r²SCAN+U run on Ca2O6TaTi (No. 11) finished: elastic constant (C11) = 263 GPa, elastic constant (C12) = 93.2 GPa, elastic constant (C13) = 129 GPa, elastic constant (C22) = 349 GPa, elastic constant (C23) = 98.6 GPa, elastic constant (C33) = 277 GPa
r²SCAN+rVV10 run on C4H12Br4Se2Te (No. 14) finished: elastic constant (C46) = 0.7 GPa
r2SCAN run on Li2N5Ta3 (No. 12) finished: elastic constant (C44) = 172 GPa, elastic constant (C55) = 165 GPa, elastic constant (C66) = 162 GPa, elastic constant (C15) = 9.6 GPa, elastic constant (C25) = 13.1 GPa, elastic constant (C35) = 33.1 GPa
r2SCAN run on CaYCuSi3 (Fmmm) finished: elastic constant (C44) = 56.9 GPa, elastic constant (C55) = 77.1 GPa, elastic constant (C66) = 58.0 GPa
r2SCAN run on C2Nb3 (No. 70) finished: elastic constant (C11) = 372 GPa, elastic constant (C12) = 185 GPa, elastic constant (C13) = 148 GPa, elastic constant (C22) = 403 GPa, elastic constant (C23) = 130 GPa, elastic constant (C33) = 423 GPa
r²SCAN+U run on InNiO6Sr3 (No. 15) finished: elastic constant (C44) = 52.4 GPa, elastic constant (C55) = 85.5 GPa, elastic constant (C66) = 54.0 GPa, elastic constant (C15) = 27.5 GPa, elastic constant (C25) = -10.3 GPa, elastic constant (C35) = 6.0 GPa
r2SCAN run on B4GeO9Rb2 (No. 4) finished: elastic constant (C46) = -1.5 GPa
r2SCAN run on C4FeLa3 (No. 12) finished: elastic constant (C44) = 53.3 GPa, elastic constant (C55) = 42.3 GPa, elastic constant (C66) = 17.4 GPa, elastic constant (C15) = -34.9 GPa, elastic constant (C25) = 11.9 GPa, elastic constant (C35) = 15.8 GPa
r2SCAN run on Sc3YZn2 (No. 26) finished: elastic constant (C44) = 38.4 GPa, elastic constant (C55) = 55.6 GPa, elastic constant (C66) = 48.4 GPa
r²SCAN+rVV10 run on Ba2P2Sc (No. 72) finished: elastic constant (C11) = 60.9 GPa, elastic constant (C12) = 39.9 GPa, elastic constant (C13) = 32.4 GPa, elastic constant (C22) = 84.1 GPa, elastic constant (C23) = 21.8 GPa, elastic constant (C33) = 85.1 GPa
r2SCAN run on Ag2F7GaMg weberite finished: elastic constant (C11) = 143 GPa, elastic constant (C12) = 69.3 GPa, elastic constant (C13) = 57.1 GPa, elastic constant (C22) = 125 GPa, elastic constant (C23) = 63.2 GPa, elastic constant (C33) = 107 GPa
r2SCAN run on AlRh4 (No. 87) finished: elastic constant (C11) = 362 GPa, elastic constant (C12) = 188 GPa, elastic constant (C13) = 196 GPa, elastic constant (C33) = 344 GPa, elastic constant (C44) = 152 GPa, elastic constant (C66) = 132 GPa
r²SCAN+rVV10 run on GeSe2Sr (No. 15) finished: elastic constant (C11) = 58.9 GPa, elastic constant (C12) = 39.2 GPa, elastic constant (C13) = 10.6 GPa, elastic constant (C22) = 49.8 GPa, elastic constant (C23) = 6.0 GPa, elastic constant (C33) = 106 GPa
r2SCAN run on Ba2TiSnO6 (Fm-3m) finished: elastic constant (C11) = 299 GPa, elastic constant (C12) = 104 GPa, elastic constant (C44) = 116 GPa
r2SCAN run on Au6PdSn (No. 187) finished: elastic constant (C11) = 163 GPa, elastic constant (C12) = 131 GPa, elastic constant (C13) = 118 GPa, elastic constant (C33) = 180 GPa, elastic constant (C44) = 19.6 GPa
r²SCAN+rVV10 run on YPSe2S2 (P-1) finished: elastic constant (C45) = -1.2 GPa, elastic constant (C46) = -2.6 GPa, elastic constant (C56) = 4.3 GPa